Computed values

PBEsol ΔSCF on r2SCAN+rVV10 geometries gives a surface O atom (bonded to H and 2 Al, and to Al of the adsorbate; level with the adsorbate-free surface's top heavy atom) beside the adsorbed product of the step O-AlMe(OiPr)* + H2O → O-Al(OH)(OiPr)* + CH4 (earlier: AlMe2(OiPr) monomer binds at O-H and loses Me as CH4) on hydroxylated α-Al2O3(0001), with 15.3 bridging OH per nm² (coverage 0.73 per nm²) (remark: its lab check passed, but had no case like this; the product may have lower forms) an O 1s BE (vs. E$_{vac}$ of the adsorbate-free surface, one-point calibration to experiment) of 536.22 eV and an O 1s CLS relative to the substrate component of 1.88 eV.
PBEsol ΔSCF on r2SCAN+rVV10 geometries gives an O atom (bonded to C; one of 3 alike) of intact adsorbed Cr(CO)6 on adsorbate-free Ru(0001) (adsorption density 0.99 nm⁻²) (remark: its lab check passed, but had no case like this; at best metastable, as a reacted form is lower; a charge-transfer final state, so the main line may lie higher) an O 1s core-level binding energy (CLBE, Fermi-level reference, aligned to one measured peak) of 532.78 eV.
LAK ΔSCF on r2SCAN geometries gives an O atom (bonded to 3 Hf at 2.01 to 2.22 Å; 2.5 Å from the defect's centre; 4.9 Å into the monoclinic HfO2(001) from the electrode's outer plane) at F on O's site (2.7 Å into the monoclinic HfO2(001) from the electrode's outer plane) in a stack of (001)-oriented monoclinic HfO$_2$ between (001)-oriented Ti$_3$AlC electrodes (remark: atoms' shifts narrowly missed their lab check; one small model of the interface; atoms move off their sites; the stack's own moments are left out; the oxide's binding energies are probably too high) an O 1s XPS peak position in binding energy (E$_F$ = 0, calibrated to one measured peak) of 531.33 eV.
HSE06 ΔSCF on r2SCAN+rVV10 geometries gives an O atom (bonded to C, and to Mg of the surface; one of 2 alike) of intact adsorbed Mo(CO)6 on bare MgO(100) (coverage 0.71 per nm²) (remark: its lab check passed, but had no case like this; a bond of the surface opens) an O 1s BE (vs. E$_{vac}$ of the adsorbate-free surface, one-point calibration to experiment) of 537.44 eV and an O 1s CLS relative to the substrate component of 3.74 eV.
HSE06 ΔSCF on r2SCAN+rVV10 geometries gives a surface O atom (bonded to H and Zr, and to Hf of the adsorbate; donating an H bond to O; 0.9 Å above the adsorbate-free surface's top heavy atom) beside reacted HfCp2Cl2 (split into C10H10ClHf (on O) and Cl (on Zr)) on ZrO$_2$($\bar{1}$11) (monoclinic, hydroxylated, bridging OH at 4.5 nm⁻²) (adsorption density 0.75 nm⁻²) (remark: its lab check passed, but had no case like this; other products may be lower) an O 1s BE (vs. E$_{vac}$ of the adsorbate-free surface, one-point calibration to experiment) of 536.32 eV and an O 1s CLS relative to the substrate component of 1.68 eV.
r2SCAN ΔSCF on r2SCAN+rVV10 geometries gives a surface O atom (bonded to O and 3 La; 2.7 Å below the adsorbate-free surface's top heavy atom) beside reacted XeF2 (split into Xe (with no bond to the surface) and 2 × F (on La)) on hydroxylated (0001) slab of hexagonal La$_2$O$_3$ (OH coverage: 10.0 nm⁻²) (adsorption density 0.83 nm⁻²) (remark: its lab check passed, but had no case like this; one of several forms of this termination; the surface is metastable, as it has a lower form; other products may be lower; a little less sure, as it converged slowly) an O 1s BE (vs. E$_{vac}$ of the adsorbate-free surface, one-point calibration to experiment) of 534.99 eV.
r2SCAN ΔSCF on r2SCAN+rVV10 geometries gives a surface O atom (bonded to 2 Hf, and to C of the adsorbate; 0.2 Å above the adsorbate-free surface's top heavy atom) beside intact adsorbed CO on clean (001)-oriented monoclinic HfO$_2$ surface (adsorption density 0.95 nm⁻²) (remark: its lab check passed, but had no case like this; the surface is metastable, as it has a lower form; a bond of the surface opens) an O 1s BE (vs. E$_{vac}$ of the adsorbate-free surface, one-point calibration to experiment) of 537.89 eV, an O 1s CLS relative to the substrate component of 1.84 eV, an O 1s CLS in the initial-state approximation, relative to the substrate peak of 1.31 eV and a final-state contribution to the O 1s core-level shift relative to the substrate peak of 0.53 eV.
HSE06 ΔSCF on r2SCAN+rVV10 geometries gives an O atom (in C13H17O4Zr; bonded to C and O; accepting an H bond from O; one of 2 alike) of the adsorbed product of the step O-Zr(MeCp)2(OMe)* + O3 → O-Zr(MeCp)(OMe)(MeCpO3)* (earlier: Zr(MeCp)2Me(OMe) binds at O-H and loses Me as CH4) on α-cristobalite SiO$_2$(101) with 4.9 Q³ silanols/nm² (adsorption density 0.61 nm⁻²) (remark: its lab check passed, but had no case like this; the product may have lower forms; less sure, as electrons probably drifted into a level that the hole pulls down) an O 1s BE (vs. E$_{vac}$ of the adsorbate-free surface, one-point calibration to experiment) of 539.54 eV and an O 1s CLS relative to the substrate component of 1.59 eV.